Calculations on a C atom (in C4H9O; bonded to 2 H, O and C) of reacted butanal (turned into C4H9O (with H from the slab, on Si)) on Si(100)-(2×1), with one H on each dimer atom (coverage 0.85 per nm²) with HSE06 ΔSCF on r2SCAN+rVV10 geometries (remark: other products may be lower) yield a core-level C 1s binding energy (from the vacuum level of the adsorbate-free surface, calibrated to one measured line) of 290.73 eV.
Calculations on a C atom (in C9H24HfN3; bonded to 3 H and N; one of 3 alike) of the adsorbed product of the step Hf(NEtMe)4 → Hf(NEtMe)3* + NEtMe* on clean monoclinic ZrO2(-111) surface (surface concentration Γ = 0.75 nm⁻²) with PBEsol ΔSCF on r2SCAN+rVV10 geometries (remark: its lab check passed, but had no case like this; the product may have lower forms) yield a core-level C 1s binding energy (from the vacuum level of the adsorbate-free surface, calibrated to one measured line) of 290.54 eV.
With HSE06 ΔSCF on r2SCAN+rVV10 geometries, we obtain for a C atom (in C4H14N3Zr; bonded to 3 H and N; one of 4 alike) of the adsorbed product of the step N-Zr(NMe2)3* + NH3 → N-Zr(NH2)(NMe2)2* + HNMe2 (earlier: Zr(NMe2)4 binds at N-H and loses NMe2 as HNMe2) on β-Si3N4(0001) surface with 6.0 NH2 and 6.0 NH groups per nm² (surface concentration Γ = 0.67 nm⁻²) (remark: its lab check passed, but had no case like this; the product may have lower forms) a core-level C 1s binding energy (from the vacuum level of the adsorbate-free surface, calibrated to one measured line) of 289.20 eV.
With PBEsol ΔSCF on r2SCAN+rVV10 geometries, we obtain for a C atom (bonded to 2 H and 2 C; one of 2 alike) of intact adsorbed butanal on dehydrated a-SiO2 surface carrying free OH groups (1.4 per nm²) alongside strained, exposed Si atoms (surface concentration Γ = 0.69 nm⁻²) (remark: its lab check passed, but had no case like this; one small patch, and a learned potential made the glass; the surface is metastable, as it has a lower form; at best metastable, as a reacted form is lower) a core-level C 1s binding energy (from the vacuum level of the adsorbate-free surface, calibrated to one measured line) of 291.86 eV.
Calculations on a C atom (bonded to 3 F and C; one of 2 alike) of intact adsorbed hexafluoroacetylacetone (enol) on amorphous InGaZnO4 with 6.9 OH per nm² (coverage 0.86 per nm²) with PBEsol ΔSCF on r2SCAN+rVV10 geometries (remark: its lab check passed, but had no case like this; one small patch, and a learned potential made the glass; the surface is metastable, as it has a lower form; at best metastable, as a reacted form is lower; a bond of the surface opens) yield a core-level C 1s binding energy (from the vacuum level of the adsorbate-free surface, calibrated to one measured line) of 297.00 eV.
With r2SCAN ΔSCF on r2SCAN+rVV10 geometries, we obtain for a C atom (bonded to 2 H and 2 C; one of 2 alike) of intact adsorbed tricarbonyl(1,3-cyclohexadiene)ruthenium on hydroxylated monoclinic HfO2 (-111) facet with 2.3 terminal OH and 2.3 μ-OH groups per nm² (surface concentration Γ = 0.76 nm⁻²) (remark: its lab check passed, but had no case like this) a core-level C 1s binding energy (from the vacuum level of the adsorbate-free surface, calibrated to one measured line) of 290.48 eV.
Calculations on a C atom (bonded to 2 N, and to O of the surface) of intact adsorbed 1,3-dimethylimidazol-2-ylidene on (2×2)-O/Ru(0001) (0.25 ML, hcp hollow) (surface concentration Γ = 0.99 nm⁻²) with PBEsol ΔSCF on r2SCAN+rVV10 geometries (remark: its lab check passed, but had no case like this; a bond of the surface opens) yield a core-level C 1s binding energy (from the Fermi level, calibrated to one measured line) of 287.81 eV.
With HSE06 ΔSCF on r2SCAN+rVV10 geometries, we obtain for a C atom (bonded to 3 H and C; C-C 1.48 Å) of intact adsorbed acetone on amorphous Al2O3 surface with OH at an areal density of 7.2 nm⁻² (surface concentration Γ = 0.90 nm⁻²) (remark: one small patch, and a learned potential made the glass; the surface is metastable, as it has a lower form) a core-level C 1s binding energy (from the vacuum level of the adsorbate-free surface, calibrated to one measured line) of 290.80 eV.
Calculations on a C atom (bonded to 2 H, C and S) of intact adsorbed BuSH on bare NiAl(110) (coverage 1.08 per nm²) with r2SCAN ΔSCF on r2SCAN+rVV10 geometries (remark: its lab check passed, but had no case like this) yield a core-level C 1s binding energy (from the Fermi level, calibrated to one measured line) of 285.24 eV.
With r2SCAN ΔSCF on r2SCAN+rVV10 geometries, we obtain for a C atom (in C6H18N3Sn; bonded to 3 H and N; one of 6 alike) of the adsorbed product of the step O-H* + Sn(NMe2)4 → O-Sn(NMe2)3* + HNMe2 on ZnO(0001) (wurtzite, hydroxylated, 5.6 bridging OH/nm²) (surface concentration Γ = 0.92 nm⁻²) (remark: its lab check passed, but had no case like this; the slab has an unscreened polarization field; the slab's own field lowers the top's lines by roughly 0.2 eV against the substrate's; the product may have lower forms) a core-level C 1s binding energy (from the vacuum level of the adsorbate-free surface, calibrated to one measured line) of 288.95 eV.
With RPBE ΔSCF on r2SCAN+rVV10 geometries, we obtain for a C atom (bonded to H and 2 C; C-C 1.39 Å) of gaseous benzaldehyde (single molecule in vacuum) a core-level C 1s binding energy (from the vacuum level, calibrated to one measured line) of 290.64 eV and a core-level C 1s binding-energy shift (relative to C bonded to 4 H in gaseous CH4) of -0.20 eV.
Calculations on a C atom (bonded to O and S, and to Si of the surface) of intact adsorbed COS on clean NiSi(010) (Pnma setting, b the shortest axis) (surface concentration Γ = 0.89 nm⁻²) with r2SCAN ΔSCF on r2SCAN+rVV10 geometries (remark: its lab check passed, but had no case like this; the thin slab distorts; the surface is metastable, as it has a lower form) yield a core-level C 1s binding energy (from the Fermi level, calibrated to one measured line) of 284.86 eV.